* BaNaP6 [Cm, #8], +1.12% shear strain between [001] and [010]: r2SCAN ⟨d_NN⟩ 2.405 Å, minimum distance from Ba to its nearest neighbors 3.169 Å, longest Ba–neighbour distance in the first coordination sphere 4.166 Å
* Li2TaSbO6 [R3, #146], +2.4% biaxial strain in the (11-20) plane, other dimensions held: PBEsol ⟨d_NN⟩ 1.988 Å, minimum distance from O to its nearest neighbors 1.963 Å, longest O–neighbour distance in the first coordination sphere 2.099 Å
* ScYAlN3 [P3m1], on the lattice of ScInAlN3: PBEsol ⟨d_NN⟩ 2.173 Å, average distance from the Y site to its 6 nearest neighbors 2.308 Å
* W2Mo2BP [P21], +1.5% uniaxial strain along [100], other dimensions held: r2SCAN ⟨d_NN⟩ 2.290 Å, minimum distance from W to its nearest neighbors 2.256 Å, longest W–neighbour distance in the first coordination sphere 2.442 Å
* IrAgCdSn [P21, #4], +1.6% biaxial strain in the (100) plane, other dimensions held: PBE ⟨d_NN⟩ 2.746 Å, minimum distance from Ag to its nearest neighbors 2.766 Å, longest Ag–neighbour distance in the first coordination sphere 3.465 Å
* Pb3CdSeTe3 [Pmmm], -3.6% uniaxial strain along [010], other dimensions held: PBEsol ⟨d_NN⟩ 3.027 Å, minimum distance from Pb to its nearest neighbors 3.039 Å, longest Pb–neighbour distance in the first coordination sphere 3.222 Å
* scandium tantalate [Cmc21, #36], +3% uniaxial strain along [010], other dimensions held: r2SCAN ⟨d_NN⟩ 1.962 Å, minimum distance from Sc to its nearest neighbors 2.080 Å, longest Sc–neighbour distance in the first coordination sphere 2.554 Å
* CaFeSi2O6 [C2/c], -2.25% uniaxial strain along [001], other dimensions held: r2SCAN ⟨d_NN⟩ 1.730 Å, minimum distance from Si to its nearest neighbors 1.588 Å, longest Si–neighbour distance in the first coordination sphere 1.679 Å
* h-boron nitride, -3% biaxial strain in the (0001) plane, other dimensions held: rev-vdW-DF2 ⟨d_NN⟩ 1.407 Å, minimum distance from B to its nearest neighbors 1.407 Å, longest B–neighbour distance in the first coordination sphere 1.407 Å
* Mo2SSe3 [P-3m1], +1.6% biaxial strain in the (0001) plane, other dimensions held: PBE+D3(BJ) ⟨d_NN⟩ 2.498 Å, minimum distance from Mo to its nearest neighbors 2.426 Å, longest Mo–neighbour distance in the first coordination sphere 2.540 Å
* Cd2ZnS2Se [P3m1], +3.6% uniaxial strain along [11-20], other dimensions held: PBE ⟨d_NN⟩ 2.501 Å, minimum distance from Zn to its nearest neighbors 2.366 Å, longest Zn–neighbour distance in the first coordination sphere 2.572 Å
* SnZrTe4, two-dimensional crystal, +1% biaxial strain in its plane: PBE ⟨d_NN⟩ 2.930 Å, distance between the outermost atomic planes 3.542 Å, minimum distance from Te to its nearest neighbors 2.919 Å, longest Te–neighbour distance in the first coordination sphere 3.069 Å
* In2GeSiO7 [Cm, #8], +2.25% shear strain between [001] and [010]: PBEsol ⟨d_NN⟩ 1.762 Å, minimum distance from O to its nearest neighbors 1.612 Å, longest O–neighbour distance in the first coordination sphere 1.764 Å
* HfSiS [P4/nmm], on the lattice of HfSiSe: PBE+D3(BJ) ⟨d_NN⟩ 2.638 Å, average distance from the S site to its 4 nearest neighbors 2.692 Å
* Zr6FeTe2 [P-62m, #189], +3% uniaxial strain along [1-100], other dimensions held: PBEsol ⟨d_NN⟩ 2.797 Å, minimum distance from Te to its nearest neighbors 2.962 Å, longest Te–neighbour distance in the first coordination sphere 3.096 Å
* HfTa2C2Si [P3m1, #156], +4.5% shear strain between [0001] and [1-100]: PBE ⟨d_NN⟩ 2.278 Å, minimum distance from Si to its nearest neighbors 2.627 Å, longest Si–neighbour distance in the first coordination sphere 2.916 Å
* CoNi3Si4 [R3, #146], +3% biaxial strain in the (0001) plane, other dimensions held: PBE ⟨d_NN⟩ 2.392 Å, minimum distance from Ni to its nearest neighbors 2.412 Å, longest Ni–neighbour distance in the first coordination sphere 2.846 Å
* Pt8GeSi7 [Pm, #6], +1.5% shear strain between [100] and [001]: PBEsol ⟨d_NN⟩ 2.426 Å, minimum distance from Ge to its nearest neighbors 2.474 Å, longest Ge–neighbour distance in the first coordination sphere 2.894 Å
* TaNb3CN3 [Pmm2, #25], +1% uniaxial strain along [001], other dimensions held: PBEsol ⟨d_NN⟩ 2.218 Å, minimum distance from N to its nearest neighbors 2.207 Å, longest N–neighbour distance in the first coordination sphere 2.285 Å
* InAl3AsBi3 [Cm], on the lattice of InAl3AsSb3: r2SCAN ⟨d_NN⟩ 2.587 Å, average distance from the Bi site to its 4 nearest neighbors 2.727 Å
* Li2LaIn [Fm-3m, #225], on the lattice of Li2MgIn: PBEsol ⟨d_NN⟩ 2.870 Å, average distance from the La site to its 8 nearest neighbors 2.870 Å
* Mn2Sb2Te5 [P-3m1], +3% shear strain between [1-100] and [0001]: rev-vdW-DF2 ⟨d_NN⟩ 2.898 Å, minimum distance from Mn to its nearest neighbors 2.834 Å, longest Mn–neighbour distance in the first coordination sphere 2.926 Å
* 1T-TaSe2 [P-3m1], -3% biaxial strain in the (0001) plane, other dimensions held: PBE+D3(BJ) ⟨d_NN⟩ 2.577 Å, minimum distance from Ta to its nearest neighbors 2.577 Å, longest Ta–neighbour distance in the first coordination sphere 2.577 Å
* FeCoB2 [Amm2, #38], +1.5% shear strain between [001] and [100]: PBE ⟨d_NN⟩ 1.963 Å, minimum distance from B to its nearest neighbors 1.828 Å, longest B–neighbour distance in the first coordination sphere 1.844 Å
* SnSi3 [P3m1], on the lattice of GeSi3: PBEsol ⟨d_NN⟩ 2.324 Å, average distance from the Sn site to its 4 nearest neighbors 2.452 Å
* B2NAs [P-6m2, #187], on the lattice of B2NP: r²SCAN+rVV10 ⟨d_NN⟩ 1.679 Å, average distance from the As site to its 3 nearest neighbors 1.679 Å
* NbW3S3Se5 [Cm, #8], -1.5% uniaxial strain along [001], other dimensions held: PBE+D3(BJ) ⟨d_NN⟩ 2.463 Å, minimum distance from S to its nearest neighbors 2.402 Å, longest S–neighbour distance in the first coordination sphere 2.439 Å
* Ru7Rh3 [P-6m2, #187], +3% shear strain between [1-100] and [0001]: PBEsol ⟨d_NN⟩ 2.601 Å, minimum distance from Ru to its nearest neighbors 2.582 Å, longest Ru–neighbour distance in the first coordination sphere 2.693 Å
* In5GaSbBi5 [Pmm2, #25], +2% uniaxial strain along [010], other dimensions held: PBE+D3(BJ) ⟨d_NN⟩ 3.095 Å, minimum distance from Bi to its nearest neighbors 3.066 Å, longest Bi–neighbour distance in the first coordination sphere 3.153 Å
* PtZn [P63/mmc], on the lattice of PtSn: PBEsol ⟨d_NN⟩ 2.731 Å, average distance from the Zn site to its 6 nearest neighbors 2.743 Å
* In4PAs2Sb [Amm2], +6.75% shear strain between [001] and [100]: PBEsol ⟨d_NN⟩ 2.611 Å, minimum distance from As to its nearest neighbors 2.612 Å, longest As–neighbour distance in the first coordination sphere 2.691 Å
* tin disulfide, two-dimensional crystal, +0.75% biaxial strain in its plane: PBEsol ⟨d_NN⟩ 2.577 Å, distance between the outermost atomic planes 2.930 Å, minimum distance from Sn to its nearest neighbors 2.577 Å, longest Sn–neighbour distance in the first coordination sphere 2.577 Å